Crystal; Symmetry; Method; Formation energy [eV/atom]
orthorhombic CrFe₃B₂; Fmm2, #42; revTPSS; -0.3
tetragonal CaSn₄Te₅; I4/mmm, #139; r2SCAN+rVV10; -0.6
AgTe5; P-1; r2SCAN+rVV10; 0.0
monoclinic LiNiTiO₄; C2/c, #15; r2SCAN+U; -2.3
Cd2SeS; P3m1; HSEsol; -0.7
Ca2In2O5; Pnma; HSE06; -2.2
cubic Cd₂Zn; Fm-3m, #225; r2SCAN; 0.1
monoclinic Hf₂CuGe₂; C2/m, #12; r2SCAN; -0.6
trigonal Hf₆C; P-3m1, #164; r2SCAN; -0.3
BaSc2O2; I4/mmm; r2SCAN+rVV10; -2.5
La8Co3; R-3; r2SCAN; 0.0
Sr2LaTa3O11; Immm; HSE06; -3.2
Sb5O7I; Pnn2; HSE06; -1.2
orthorhombic MoBe; Cmcm, #63; r2SCAN; -0.2
orthorhombic YTeBr; Pmmn, #59; r2SCAN+rVV10; -1.9
LaMg4Tl2; P42/mnm; r2SCAN; -0.2